{"formula": "orthorhombic Cu5Mn", "sg": "Amm2", "xc": "r2SCAN", "remark": "not the ground state", "calculated electronic band gap [eV]": 0.00}
{"formula": "tetragonal Al2InY", "sg": "P4/mmm", "xc": "PBEsol", "bulk elastic modulus [GPa]": 74}
{"formula": "TaTiCo2", "sg": "P4/mmm", "case": "1 + 1 superlattice", "xc": "MS-PBEl", "magnetic moment [Bohr magnetons per atom]": 0.71}
{"formula": "rhombohedral Cu2SiGeAs2S2", "sg": "R3m", "case": "1 + 1 superlattice", "xc": "MACE-MPA-0 (machine-learned potential)", "single-crystal elastic constant C44 [GPa]": 23.61, "Poisson's ratio (Voigt–Reuss–Hill average)": 0.313, "longitudinal wave velocity of the polycrystalline aggregate [km s⁻¹]": 4.684, "polycrystalline transverse sound velocity [km s⁻¹]": 2.445, "elastic Debye temperature θ_D [K]": 299.8}